Q: What does DFT (PBEsol) give for Ba incorporated on the Na sublattice (14-fold site) in ordered Na0.5Li0.5C [No. 5] (1-in-6 replacement)?
A: The net spin magnetic moment per cell is 0.972 μB and the largest atomic spin magnetic moment is 0.132 μB.

Task: estimate the DFT-LDA result for Cd incorporated on the Ga sublattice in Ga1 In1 S1 Se1 [No. 187] (1-in-8 replacement) (remark: doubtful).
Answer: net spin magnetic moment per cell 0.394 μB and largest atomic spin magnetic moment 0.027 μB

Q: What does PBE+D3(BJ) give for a neutral missing Ga atom (site 1 of 2) in Ga2 In2 S3 Se1 [No. 156] (+1.5% biaxial strain in the (0001) plane, 32-atom supercell) (remark: doubtful)?
A: The net spin magnetic moment per cell is 0.333 μB and the largest atomic spin magnetic moment is 0.022 μB.

Q: What does DFT (PBE) give for a neutral Ge interstitial in Si6Ge5Sn [P3m1] (36-atom cell) (remark: doubtful)?
A: The net spin magnetic moment per cell is 0.436 μB and the largest atomic spin magnetic moment is 0.016 μB.